| Crystal | Symmetry | System | Functional | V/N [Å^3/atom] |
|---|---|---|---|---|
| TbPd₄Au | F4̄3m, no. 216 | - | GGA-PBEsol | 16.9 |
| MgCdGe | F4̄3m, no. 216 | uniaxial strain ∥ [111]: +1.5% | r2SCAN+D3(BJ)-ATM+SOC | 21.8 |
| 9R perovskite barium metasilicate | - | - | DFT-LDA | 11.4 |
| Sc₇BiO₄Se₈ | I4mm, no. 107 | - | r²SCAN | 19.8 |